With WC, we obtain for cesium auride in Pm-3m, No. 221 (under 4 GPa pressure) a hole eff. mass (directional harmonic avg.) of 0.070 mₑ.